Compound, Space group, System, Functional, Result, lab value
CoGaB, P2/c, -, r2SCAN meta-GGA, D_calc 6.98 g/cm³; energy relative to the most stable decomposition products 76 meV/atom; cohesive energy 4.72 eV/atom; total density of states (TDOS) at E_F 0.26 per eV per atom, -
In₅C₃, P2, -, r2SCAN meta-GGA, D_calc 6.07 g/cm³; cohesive energy 4.34 eV/atom; total density of states (TDOS) at E_F 0.27 per eV per atom, -
CuV₂S₄, P-3m1, spin polarization neglected, r2SCAN meta-GGA, D_calc 4.14 g/cm³; cohesive energy 4.40 eV/atom; total density of states (TDOS) at E_F 0.695 per eV per atom, "CuV2S4 (spinel, Fd-3m): density = 4.12 g/cm³ (X-ray density)"
Bi₂CuAlS₅, Cmc2₁, -, r2SCAN+rVV10, D_calc 5.53 g/cm³; energy relative to the most stable decomposition products 69 meV/atom; cohesive energy 3.76 eV/atom, -
NbNiAs₂, Pnma, spin polarization neglected, r2SCAN+rVV10, D_calc 7.97 g/cm³; cohesive energy 4.85 eV/atom; total density of states (TDOS) at E_F 0.565 per eV per atom, -
SrC₂, P2, -, r2SCAN meta-GGA, D_calc 3.62 g/cm³; energy relative to the most stable decomposition products 60 meV/atom; cohesive energy 5.76 eV/atom, SrC2 (I4/mmm): density = 3.19 g/cm³ (pycnometry)
Co₄B₆O₁₃, I-43m, -, r2SCAN+U, D_calc 4.02 g/cm³; energy relative to the most stable decomposition products -37 meV/atom, -
MgMn4Ge3, P4/nmm, -, r2SCAN meta-GGA, D_calc 5.80 g/cm³; energy relative to the most stable decomposition products 62 meV/atom; cohesive energy 3.45 eV/atom; total density of states (TDOS) at E_F 0.44 per eV per atom, -
ScZr₃O₃N₃, R-3, -, r2SCAN meta-GGA, D_calc 5.31 g/cm³; energy relative to the most stable decomposition products 43 meV/atom; cohesive energy 7.12 eV/atom, -
KFeO₂, I-42d, -, r2SCAN meta-GGA, D_calc 3.38 g/cm³; energy relative to the most stable decomposition products 7 meV/atom; cohesive energy 4.60 eV/atom, -
SnSiF, P-1, -, r2SCAN+rVV10, D_calc 4.46 g/cm³; energy relative to the most stable decomposition products 96 meV/atom; cohesive energy 4.38 eV/atom; total density of states (TDOS) at E_F 0.15 per eV per atom, -
Mn2IrO6, Pnnm, -, r2SCAN+U, D_calc 7.37 g/cm³; energy relative to the most stable decomposition products 15 meV/atom; total density of states (TDOS) at E_F 0.28 per eV per atom, -